DFT results

Formula  Space group  Functional  Result
K<sub>2</sub>LiVO<sub>4</sub>  #12  r2SCAN  electronic permittivity 2.78; lowest optical vibration 50 cm⁻¹; highest vibration at Γ, with the longitudinal shift 919 cm⁻¹; polar coupling factor 1/ε∞ − 1/ε0 0.229
cubic ruthenium ditelluride  -  r2SCAN  electronic permittivity 17.81; lowest optical vibration 105 cm⁻¹; highest vibration at Γ, with the longitudinal shift 260 cm⁻¹; largest principal refractive index 4.22; mean Born charge of Ru -5.28 e
YCuS<sub>2</sub>  #14  r2SCAN  electronic permittivity 8.47
Ba<sub>2</sub>HfTe<sub>2</sub>Se<sub>2</sub>  #139  r2SCAN  electronic permittivity 8.25
BaLa2S4  I-42d  r2SCAN  electronic permittivity 6.51; lowest optical vibration 70 cm⁻¹; highest vibration at Γ, with the longitudinal shift 300 cm⁻¹
titanium oxyfluoride (TiOF<sub>2</sub>)  #152  r2SCAN  electronic permittivity 3.42; lowest optical vibration 99 cm⁻¹; highest vibration at Γ, with the longitudinal shift 1010 cm⁻¹; largest principal refractive index 1.97; largest principal Born charge of Ti 6.91 e
KNaLuF<sub>5</sub>  #20  r2SCAN  electronic permittivity 2.07
Zr2Te4O11Br2  P-1  r2SCAN  electronic permittivity 4.64